According to r2SCAN, CaPoO3 (R3c) has a B_0 of 51 GPa.
According to r2SCAN+rVV10, Sr2SnO4 (#55) has a magnetic moment per atom of 0.0 μB per atom.
At the r2SCAN level, kappa-Hf9Mo4P shows a mass density of 12.17 g/cc, a decomposition energy ΔE_d (compound minus competing phases) of -8 meV atom⁻¹, a crystal binding energy relative to isolated atoms of 6.31 eV per atom and a N(E_F) of 0.57 per eV per atom.
At the r2SCAN level, VFe3Co4 (R-3m) shows a ΔE_f of -0.2 eV per atom.
At the r2SCAN level, the (11-2) surface of HfTiO4 (C2) shows an E_surf of 0.9 J m-2.
According to r2SCAN+rVV10, CsHf2Zr2N5 (P-3m1) has a B_0 of 165 GPa.
At the HSE06 level, Ca7Ge2S6 (#166) shows a calculated minimum direct band gap of 1.70 eV and a calculated band-gap energy (incl. SOC) of 1.25 eV.
According to r2SCAN, MnCo (#65) has a calculated energy gap of 0.0 eV.
According to r2SCAN, a neutral N vacancy in Mo6NiZn3N2 (#4) (N-rich) has a defect formation energy of 1.5 eV.
According to LDA, TiNb3Re2B4 (Amm2) has a B_0 of 310 GPa.
At the r2SCAN+rVV10 level, IrSbP (#14) shows a mass density of 10.31 g/cc, a decomposition energy ΔE_d (compound minus competing phases) of -12 meV atom⁻¹ and a crystal binding energy relative to isolated atoms of 5.26 eV per atom.
According to r2SCAN, SrYSc4Ga2Si2S2 (#59) has a mass density of 4.13 g/cc, a decomposition energy ΔE_d (compound minus competing phases) of 45 meV atom⁻¹, a crystal binding energy relative to isolated atoms of 4.86 eV per atom and a N(E_F) of 0.50 per eV per atom.
According to r2SCAN, HfGaAlSi (#119) has a calculated energy gap of 0.0 eV.
At the r2SCAN+U level, Ni18Rh2O21 (C2/m) shows a cell volume per atom of 9 Å³/atom.
According to r2SCAN+rVV10, Al4GeSb2Te (#121) has a magnetic moment per atom of 0.0 μB per atom.
At the r2SCAN level, V48Ga15BC15O (P1) shows a ΔE_f of -0.5 eV per atom.